orthorhombic AlCl2CrO2 [Pmm2, no. 25] by HSE06 hybrid DFT -> theoretical min. direct gap 3.96 eV
tetragonal CaRu2Sc3 [P4/mmm, no. 123], 99Ru Mössbauer spectrum by r2SCAN meta-GGA -> Ru Mössbauer shift δ (w.r.t. Ru metal) -0.08 mm/s, quadrupole coupling eQV_zz at the Ru site 0.24 mm/s, principal component of the electric field gradient at the ruthenium site 3.15 ×10²¹ V/m², Ru-site field-gradient asymmetry parameter 0.00
tetragonal AuCa2Zn7 [P-4m2, no. 115] by r2SCAN meta-GGA -> principal component of the electric field gradient at the calcium site 0.82 ×10²¹ V/m², Ca-site field-gradient asymmetry parameter 0.13, magnitude of CQ(Ca) 0.814 MHz, highest Ca NQR frequency 0.174 MHz
hexagonal Hf6PtSb2 [P-62m, no. 189] by r2SCAN meta-GGA -> real dielectric function ε1(633 nm) -1.7, imaginary part of the dielectric constant at a wavelength of 633 nm 24
orthorhombic B5CuLuO10 [Ibam, no. 72] by r2SCAN meta-GGA -> 44 component of the elastic stiffness tensor in Voigt notation 145 GPa, 55 component of the elastic stiffness tensor in Voigt notation 35.2 GPa, 66 component of the elastic stiffness tensor in Voigt notation 21.8 GPa
α-samarium(III) sulfide by HSE06 hybrid DFT (remark: 4f levels left out) -> theoretical min. direct gap 1.50 eV [observed: band gap 1.71 eV (orthorhombic)]
orthorhombic Li2S2O6·2H2O [Pnma, no. 62] by r2SCAN+rVV10 -> enthalpy of formation -1.52 eV atom⁻¹
(NH4)2Zn2P6O18·8H2O [P-1] by r2SCAN+rVV10 -> occupation n_3p per P atom 1.1, normalized first moment of the occupied P 3p projected density of states about the VBM -5.63 eV, occupation n_2p per O atom 5.0, normalized first moment of the occupied O 2p projected density of states about the VBM -3.11 eV
Tl3Cr2NpSe6 [C2/m] by r2SCAN+rVV10 -> nearest-neighbour Cr–Se distance 2.58 angstrom, nearest-neighbour Np–Se distance 2.84 angstrom, nearest-neighbour Tl–Se distance 3.17 angstrom
HfTi4Te10 [P-3m1] by HSE06 hybrid DFT -> theoretical bandgap 0.00 eV
tetragonal Ge6Ru4Sr [I-42m, no. 121] by r2SCAN meta-GGA -> lightness (L*) 73, colour parameter a* -2, CIELAB b* -1, C* (CIELAB color) 3
HfZrPt [Pnma] by r2SCAN meta-GGA -> D(EF) with spin-orbit interaction 0.59 per eV per atom, cohesive energy with SOC 6.44 eV atom⁻¹
SrCaCuO3 [C2/m] by r2SCAN+U -> average volume of strontium atoms by Bader partitioning 16.0 Å3, average volume of calcium atoms by Bader partitioning 11.7 Å3, average volume of copper atoms by Bader partitioning 11.6 Å3, average volume of oxygen atoms by Bader partitioning 13.8 Å3
monoclinic AlNi3Si [C2/m, no. 12] by r2SCAN meta-GGA -> electronic DOS at the Fermi energy 0.43 per eV per atom
monoclinic Mn4O13Sr7 [P2_1/c, no. 14] by r2SCAN+U -> c-axis hole mass mh,c 16 m0
orthorhombic AgScZr [Cmcm, no. 63] by r2SCAN meta-GGA -> ε″ (interband, 3 eV) 13, ε″ (interband, 5 eV) 5.7
rhombohedral Ba3InLaS6 [R-3c, no. 167] by r2SCAN+rVV10 -> hole eff. mass (ab plane) 1.9 m0, c-axis hole mass mh,c 2.9 m0
trigonal HgO6PuSc [P-31c, no. 163] by r2SCAN shifted to the HSE06 gap -> refractive index perpendicular to the c axis at 589 nm 2.63, refractive index along the c axis at 589 nm 2.41
triclinic C20H28N2O4 [P-1, no. 2] by r2SCAN+rVV10 -> me* 2.30 m0
monoclinic Cs2Se6Tm2U [C2/m, no. 12] by r2SCAN+rVV10 -> atomic volume 33.8 Å^3/atom
orthorhombic GaIrMgPd [Pmmm, no. 47], 193Ir Mössbauer spectrum by r2SCAN meta-GGA -> Ir Mössbauer shift δ (w.r.t. Ir metal) -0.75 mm/s
Ca2GaRuO6 [P21/c] by r2SCAN meta-GGA -> magnitude of CQ(Ga) 3.70 MHz, highest Ga NQR frequency 1.87 MHz, principal component of the electric field gradient at the ruthenium site -0.83 ×10²¹ V/m², Ru-site field-gradient asymmetry parameter 0.15, magnitude of CQ(Ru) 9.24 MHz, highest Ru NQR frequency 2.76 MHz
orthorhombic Ag2CuRbSe2 [Pnnm, no. 58] by r2SCAN+rVV10 shifted to the HSE06 gap -> a-axis refractive index at 589 nm 3.35, real part of the refractive index for E ∥ b at 589 nm 3.02, refractive index along the c axis at 589 nm 3.78
PbGd2Si2S8 [Cc] by r2SCAN meta-GGA -> nearest-neighbour Si–S distance 2.11 angstrom, nearest-neighbour Gd–S distance 2.73 angstrom, nearest-neighbour Pb–S distance 2.83 angstrom
Li2PbZnO4 [P2/m] by r2SCAN meta-GGA -> atomic volume 10.6 Å^3/atom
orthorhombic BaGa3Pd [Cmcm, no. 63] by r2SCAN meta-GGA -> hyperbolic bandwidth 0.00 eV, avg. Im ε_inter for λ from 800 to 2500 nm 42
tetragonal Cd2S4Si [I-42m, no. 121] by r2SCAN + spin-orbit coupling -> energy separation of the spin-split valence bands 0.00 meV, valence-band spin-splitting coefficient α 0.08 eV Å, CB spin splitting 0.00 meV
monoclinic H2NaO8P2V [C2/c, no. 15] by HSE06 hybrid DFT -> theoretical bandgap 3.37 eV
trigonal AuIn2Pt [P-3m1, no. 164] by r2SCAN meta-GGA -> hyperbolic bandwidth 0.00 eV, avg. Im ε_inter for λ from 800 to 2500 nm 20
tetragonal GeLaTi [P4/nmm, no. 129] by r2SCAN meta-GGA -> enthalpy of formation -0.73 eV atom⁻¹
rhombohedral AgRhS2 [R3m, no. 160] by r2SCAN meta-GGA -> band gap pressure coefficient 18.3 meV/GPa, theoretical derivative of the band gap with respect to ln V -1.83 eV, theoretical volume deformation potential of the minimum direct band gap -1.34 eV, bulk modulus of elasticity 100 GPa
PbMgMnBr6 [P-31c] by HSE06 hybrid DFT -> theoretical min. direct gap 4.02 eV, theoretical energy gap including spin-orbit interaction 3.13 eV